1. the aqueous equilibrium [Si(OH)4] + C2H5NO2 ⇌ [Si(C2H4NO2)(OH)3] + H2O, ligand, in any protonation state: acetohydroxamate: PBE0-D3(BJ)/SMD//B3LYP-D4 with no outer waters (remark: not checked against measurements, and ωB97M-V/SMD's mean absolute error on binding constants is 8.1 log units) log10(K_eq) at T = 25 °C -2.0
2. reaction of [Hf(OH)4(H2O)2] with HSO4⁻ and H⁺ in water to give [Hf(SO4)(OH)2(H2O)3] and H2O, ligand, in any protonation state: sulfate: PBE0-D3(BJ)/SMD//B3LYP-D4 with 12 explicit outer waters (remark: not checked against measurements, and ωB97M-V/SMD's mean absolute error on binding constants is 1.8 log units) log10(K_eq) at T = 25 °C 10.5
3. aqueous equilibrium [WO4]²⁻ + C2H4O2 + H2O ⇌ [WO2(C2H3O2)(OH)3]²⁻, ligand, in any protonation state: acetate: ωB97M-V/SMD//B3LYP-D4 with 12 explicit outer waters (remark: not checked against measurements, and ωB97M-V/SMD's mean absolute error on binding constants is 1.8 log units) log10(K_eq) at T = 25 °C -1.4, standard-state reaction Gibbs free energy (25 °C) 7.9 kJ mol⁻¹
4. ligand exchange [VO2(H2O)4]⁺ + H4SiO4 → [VO(H3SiO4)(OH)(H2O)3]⁺ + H2O in water, ligand, in any protonation state: silicate: PBE0-D3(BJ)/SMD//B3LYP-D4 with no outer waters (remark: not checked against measurements, and ωB97M-V/SMD's mean absolute error on binding constants is 8.1 log units) log10(K_eq) at T = 25 °C 1.0
5. addition of neutral HF to [ReO3(OH)(H2O)] yielding [ReO3F(H2O)2] in aqueous medium: LC-ωPBE-D3(BJ)/SMD//B3LYP-D4 with no outer waters (remark: not checked against measurements, and ωB97M-V/SMD's mean absolute error on binding constants is 8.1 log units) log10(K_eq) at T = 25 °C 2.5
6. the aqueous equilibrium [MoF(OH)3(H2O)2] + HF ⇌ [MoF2(OH)2(H2O)2] + H2O: ωB97M-V/SMD//B3LYP-D4 with no outer waters (remark: not checked against measurements, and ωB97M-V/SMD's mean absolute error on binding constants is 8.1 log units) log10(K_eq) at T = 25 °C 7.8, standard-state reaction Gibbs free energy (25 °C) -44.6 kJ mol⁻¹
7. uptake of one C5H9NO4 molecule by [Ti(OH)4(H2O)2](aq) to produce [Ti(C5H7NO4)(OH)2(H2O)](aq) with loss of 3 H2O, ligand, in any protonation state: L-glutamate: LC-ωPBE-D3(BJ)/SMD//B3LYP-D4 with no outer waters (remark: not checked against measurements, and ωB97M-V/SMD's mean absolute error on binding constants is 8.1 log units) log10(K_eq) at T = 25 °C 10.2
8. reaction of [MoO4]²⁻ with C3H6O3 in water to give [MoO3(C3H4O3)]²⁻ and H2O, ligand, in any protonation state: L-lactate: LC-ωPBE-D3(BJ)/SMD//B3LYP-D4 with no outer waters (remark: not checked against measurements, and ωB97M-V/SMD's mean absolute error on binding constants is 8.1 log units) log10(K_eq) at T = 25 °C 6.3
9. the aqueous equilibrium [MoO3F(OH)]²⁻ + HF ⇌ [MoO3F2(H2O)]²⁻: DLPNO-CCSD(T)/CBS//B3LYP-D4 plus ωB97M-V/SMD solvation with no outer waters (remark: not checked against measurements, and ωB97M-V/SMD's mean absolute error on binding constants is 8.1 log units) log10(K_eq) at T = 25 °C 4.2
10. ligand-exchange equilibrium [Hf(OH)2(H2O)6]²⁺ + H3PO4 ⇌ [Hf(HPO4)(H2O)6]²⁺ + 2 H2O in water, ligand, in any protonation state: phosphate: r2SCAN-D4/SMD//B3LYP-D4 with no outer waters (remark: not checked against measurements, and ωB97M-V/SMD's mean absolute error on binding constants is 8.1 log units) log10(K_eq) at T = 25 °C 7.5
11. uptake of one C5H9NO2 molecule by [Ti(OH)4(H2O)2](aq) to produce [Ti(C5H8NO2)(OH)3(H2O)](aq) with loss of 2 H2O, ligand, in any protonation state: L-prolinate: ωB97M-V/SMD//B3LYP-D4 with 12 explicit outer waters plus a DLPNO-CCSD(T) correction found without them (remark: not checked against measurements, and ωB97M-V/SMD's mean absolute error on binding constants is 1.8 log units) log10(K_eq) at T = 25 °C 7.9
12. ligand-exchange equilibrium [TeO(HO2)(OH)4]⁻ + H2O2 ⇌ [TeO(HO2)2(OH)3]⁻ + H2O in water, ligand, in any protonation state: peroxide: ωB97M-V/SMD//B3LYP-D4 with no outer waters (remark: not checked against measurements, and ωB97M-V/SMD's mean absolute error on binding constants is 8.1 log units) log10(K_eq) at T = 25 °C -0.6, standard-state reaction Gibbs free energy (25 °C) 3.4 kJ mol⁻¹
13. addition of neutral C2H4O2 to [Sb(OH)3] yielding [Sb(C2H3O2)(OH)2(H2O)] in aqueous medium, ligand, in any protonation state: acetate: ωB97M-V/C-PCM//B3LYP-D4 with no outer waters (remark: not checked against measurements, and ωB97M-V/SMD's mean absolute error on binding constants is 8.1 log units) log10(K_eq) at T = 25 °C -0.2
14. ligand-exchange equilibrium [AsO2(OH)2]⁻ + H2O2 ⇌ [AsO2(HO2)(OH)]⁻ + H2O in water, ligand, in any protonation state: peroxide: ωB97M-V/SMD//B3LYP-D4 with 12 explicit outer waters (remark: not checked against measurements, and ωB97M-V/SMD's mean absolute error on binding constants is 1.8 log units) log10(K_eq) at T = 25 °C -2.9, standard-state reaction Gibbs free energy (25 °C) 16.8 kJ mol⁻¹
15. aqueous-phase conversion of [WO(OH)3(H2O)2] to [WOCl(OH)2(H2O)2] with uptake of Cl⁻ and H⁺ and release of H2O: ωB97M-V/SMD//B3LYP-D4 with no outer waters and a literature proton hydration energy (remark: not checked against measurements, and ωB97M-V/SMD's mean absolute error on binding constants is 8.1 log units) log10(K_eq) at T = 25 °C 7.9, standard-state reaction Gibbs free energy (25 °C) -45.3 kJ mol⁻¹
16. addition of neutral HF to [TeO(OH)2(H2O)] yielding [TeF(OH)3(H2O)] in aqueous medium: PBE0-D3(BJ)/SMD//B3LYP-D4 with no outer waters (remark: not checked against measurements, and ωB97M-V/SMD's mean absolute error on binding constants is 8.1 log units) log10(K_eq) at T = 25 °C 6.0